{"formula": "ordered Mg₀.₅Zn₀.₅O", "sg": "P3m1", "case": "Al-on-Zn substitution, 1 out of 9", "xc": "DFT (PBEsol)", "energy of substitution [eV]": -2.6}
{"formula": "IrMg₃Ca₂", "sg": "P6₃/mmc", "case": "Zr-on-Ca substitution, 1 out of 12", "xc": "SG4", "energy of substitution [eV]": 0.1}
{"formula": "SnZnCa", "sg": "F-43m", "case": "Ga-on-Sn substitution, 1 out of 8", "xc": "HSE06 hybrid DFT", "remark": "doubtful: it includes the strain energy of another functional's geometry", "energy of substitution [eV]": 0.7}
{"formula": "VNbO₅", "sg": "C2/m", "case": "Ti-on-Nb substitution, 1 out of 6", "xc": "r2SCAN meta-GGA", "remark": "doubtful: it includes the strain energy of another functional's geometry", "energy of substitution [eV]": 1.6}